1. Nb2V2C3 (C2/m), Cr substituting for V, 16.7% Cr: hybrid DFT (HSE06) density of states within about 0.4 eV of the Fermi level 0.351 states/eV per atom
2. Ge1 La1 Mn2 Si1 (I4mm), (100)-oriented surface, 8.0 Å film: DFT (r2SCAN) net moment 1.69 μB per atom
3. Li1 Pt1 Sr2 (Cm): DFT (r2SCAN) theoretical band gap 0.00 eV
4. O4 Pb3 (P4_2/mbc), point defect Cu(Pb) (3-fold site), 1 in 12: r²SCAN+rVV10 net spin moment of the cell 1 μB, largest spin moment on one atom 0.641 μB
5. Ag3 Pt1 (I4/mmm), (100)-oriented surface, 6.1 Å film: DFT (PBEsol) theoretical band gap 0.00 eV
6. S1 Si1 (Cmc2_1), two-dimensional crystal, 1 layer: rVV10 theoretical smallest direct gap 0.429 eV
7. Ba2 Cu2 Hf1 S5 (C2/m), neutral point defect Va(S) (next to 1 Cu), 30-atom cell: hybrid DFT (HSE06) theoretical widest gap near the Fermi level 0.841 eV, theoretical gap between filled and empty levels 0.841 eV
8. Ge3 Ir4 Sc1 Sr2 (P-4m2), point defect In(Ge) (4-fold site), 1 in 12: r²SCAN+D3(BJ)-ATM density of states within about 0.4 eV of the Fermi level 0.356 states/eV per atom
9. TiW5Al2 (P-4m2): DFT (r2SCAN) theoretical band gap 0.00 eV
10. Ag3 Al1 Ca2 Ga4 (P-4m2), neutral point defect Al(Ca), 30-atom cell, from the pure elements: DFT (r2SCAN) defect formation energy 2.78 eV
11. rock-salt HfC (Fm-3m), F substituting for C, 1 in 16: optB88-vdW density of states within about 0.4 eV of the Fermi level 0.190 states/eV per atom
12. N5 Sc4 Zr1 (Immm): DFT (PBEsol) energy of formation -2.09 eV per atom
13. K3NbSe2Te2 (Fmm2), (110) surface, 8.1 Å film: hybrid DFT (HSE06) surface energy 0.16 J/m²
14. Al3 Cr4 (I4/mmm), point defect Zn(Al) (next to 8 Al and 6 Cr), 1 in 15: DFT (PBEsol) density of states within about 0.4 eV of the Fermi level 0.596 states/eV per atom, spin polarisation near the Fermi level 0.85 %, net spin moment of the cell 3.426 μB, largest spin moment on one atom 0.779 μB
15. Mo1 Re1 S3 Te1 (Pmn2_1): r²SCAN+D3(BJ)-ATM theoretical band gap 0.00 eV
16. Ca2ScPd3As4 (P-4m2), neutral As vacancy (site 2 of 3), 40-atom cell, from the pure elements: SevenNet-0 (machine-learned potential) defect formation energy -0.02 eV
17. PbTiO3 (C2/m), (010) surface, 5.7 Å film: DFT (r2SCAN) mean distance to the nearest neighbour 1.925 Å, distance between the film's outermost nuclei 4.251 Å, shortest distance between two atoms 1.779 Å
18. CuHg2GaSe4 (I-42m), neutral Cu vacancy, 32-atom cell: DFT (r2SCAN) mean outward shift of the defect site's first shell of neighbours -0.085 Å, largest shift of a host atom 0.095 Å
19. Ni4Cu3Zn (I4/mmm): DFT (r2SCAN) lattice constant a 3.970 Å, lattice constant c 11.21 Å
20. Ga1 Mn4 Ta1 (F-43m), neutral point defect Va(Ga), 24-atom cell, from the pure elements: hybrid DFT (HSE06) (remark: doubtful: it includes the strain energy of another functional's geometry) defect formation energy 1.59 eV
21. Ba2Mg2Sb2O (P63/mmc), neutral Mg vacancy, 42-atom cell: WC (remark: doubtful: the moment doesn't fit the electron count, so bands are partly filled on this k-mesh) net spin moment of the cell 0.984 μB, largest spin moment on one atom 0.213 μB
22. Al1 Zn7 (I4/mmm), (100)-oriented surface, 5.8 Å film: DFT (r2SCAN) mean distance to the nearest neighbour 2.702 Å, distance between the film's outermost nuclei 3.966 Å, shortest distance between two atoms 2.680 Å
23. ordered ZnSe0.2Te0.8 (I-4): vdW-DF-cx (remark: doubtful: it includes the strain energy of another functional's geometry) energy of formation -0.34 eV per atom
24. Ir2 V1 Zn1 (P4/mmm), (110)-oriented surface, 5.9 Å film: HSEsol work function 5.09 eV